We ran optB88-vdW//r²SCAN+rVV10 on the reaction Ru(C6H6)(chd) → Ru(C6H6)* + chd (Ru(C6H6)(chd) = (benzene)(1,3-cyclohexadiene)ruthenium) at a full inhibitor layer of bis(dimethylamino)dimethylsilane (bound by SiMe2(NMe2)2 + H* → SiC4H12N* + C2H7N; 2.1 per nm²), less one molecule per cell, on a-SiO₂ with a surface OH coverage of 4.1 per nm² (supercell area of 1.45 nm²) (remark: not checked against measurements; from a constrained structure, not a true saddle; one patch of a glass that a learned potential made; the constraint may raise the top; the reference layer relaxed to a lower form; the slab has a lower form; the true top may be higher) and found that its transition-state energy (relative to the separated reactants) is 2.52 eV, its activation barrier (from the adsorbed state) is 3.61 eV and its shift of the transition-state energy by the inhibitor (inhibited less uninhibited surface, each at its best site) is 2.19 eV. When the reaction RuO4 → RuO4* (in which the surface's Si-N bond parts) at a full inhibitor layer of acetic acid (bound by AcOH + NH2* → C2H3O2* + NH3; 4.3 per nm²) on amorphous Si₃N₄ with 4.3 NH₂ and 4.3 NH per 100 Å² of surface (supercell area of 1.16 nm²) is calculated with rev-vdW-DF2//r²SCAN+rVV10 (remark: not checked against measurements; from a constrained structure, not a true saddle; its edge-sharing tetrahedra may be unusually reactive; its electronic state is in doubt; one patch of a glass that a learned potential made; the slab has a lower form), the transition-state energy (relative to the separated reactants) is 3.73 eV, the activation barrier (from the adsorbed state) is 4.27 eV and the shift of the transition-state energy by the inhibitor (inhibited less uninhibited surface, each at its best site) is 3.40 eV. When the reaction HfCp(NMe2)3 → C11H22HfN3* + H* (by C-H scission; HfCp(NMe2)3 = (cyclopentadienyl)tris(dimethylamido)hafnium) at a full inhibitor layer of isopropanol (bound by iPrOH → C3H7O* + ½ H2; 4.0 per nm²), less one molecule per cell, on bare W(110) surface (supercell area of 1.48 nm²) is calculated with rev-vdW-DF2//r²SCAN+rVV10 (remark: not checked against measurements; an unconfirmed saddle), the transition-state energy (relative to the separated reactants) is 0.51 eV, the activation barrier (from the adsorbed state) is 1.13 eV and the shift of the transition-state energy by the inhibitor (inhibited less uninhibited surface, each at its best site) is 3.18 eV. We ran optB88-vdW//r²SCAN+rVV10 on the reaction [C5HF6O2]* + RuO4 → [C5HF6O2]O2RuO2* at a full inhibitor layer of hexafluoroacetylacetone (enol) (bound by Hhfac → C5HO2F6* + ½ H2; 2.5 per nm²) on bare Ru(0001) surface (supercell area of 1.57 nm²) (remark: not checked against measurements) and found that its transition-state energy (relative to the separated reactants) is 0.58 eV, its activation barrier (from the adsorbed state) is 0.96 eV and its reaction energy (from the separated reactants to the adsorbed products) is -0.30 eV. When the reaction Mo(C6H6)2 → C12H11Mo* + H* (by C-H scission, on the surface's metal atoms) at a full inhibitor layer of bis(dimethylamino)dimethylsilane (bound by SiMe2(NMe2)2 → SiC4H12N* + C2H6N*; 1.1 per nm²), less one molecule per cell, on clean TiN(100) (supercell area of 1.78 nm²) is calculated with optB88-vdW//r²SCAN+rVV10 (remark: not checked against measurements; a structure isn't fully relaxed; its electronic state is in doubt), the transition-state energy (relative to the separated reactants) is 0.59 eV, the shift of the transition-state energy by the inhibitor (inhibited less uninhibited surface, each at its best site) is 0.28 eV and the reaction energy (from the separated reactants to the adsorbed products) is -0.48 eV. We ran rev-vdW-DF2//r²SCAN+rVV10 on the reaction [C4H7O2]* + MoCl5 → Cl* + [C4H7O2]MoCl4* at a full inhibitor layer of butanoic acid (bound by nPrCOOH + OH* → C4H7O2* + H2O; 4.5 per nm²), less one molecule per cell, on a-Al₂O₃ with a surface OH coverage of 7.2 per nm² (supercell area of 1.11 nm²) (remark: not checked against measurements; an unconfirmed saddle; one patch of a glass that a learned potential made; the reference layer relaxed to a lower form; the slab has a lower form) and found that its transition-state energy (relative to the separated reactants) is 0.66 eV and its activation barrier (from the adsorbed state) is 1.86 eV. When the reaction HfCl4 → HfCl3* + Cl* at a full inhibitor layer of butylphosphonic acid (bound by BuPO3H2 + OH* → PC4H10O3* + H2O; 3.3 per nm²) on a-HfO₂ with a surface OH coverage of 6.7 per nm² (supercell area of 1.19 nm²) is calculated with ωB97M-V//r²SCAN+rVV10 (remark: not checked against measurements; a lower path may exist; one patch of a glass that a learned potential made; the top may be a constrained point on the way into the layer), the transition-state energy (relative to the separated reactants) is -0.40 eV and the shift of the transition-state energy by the inhibitor (inhibited less uninhibited surface, each at its best site) is 2.15 eV. We ran optB88-vdW//r²SCAN+rVV10 on the reaction Ru(tmm)(CO)3 → C7H5O3Ru* + H* (by C-H scission; Ru(tmm)(CO)3 = tricarbonyl(trimethylenemethane)ruthenium) at a full inhibitor layer of ethanol (bound by EtOH → C2H5O* + ½ H2; 5.9 per nm²) on bare Mo(110) surface (supercell area of 1.54 nm²) (remark: not checked against measurements; an unconfirmed saddle; the inhibitors move aside, over an unknown barrier) and found that its transition-state energy (relative to the separated reactants) is 0.49 eV, its activation barrier (from the adsorbed state) is 1.03 eV and its shift of the transition-state energy by the inhibitor (inhibited less uninhibited surface, each at its best site) is 4.78 eV.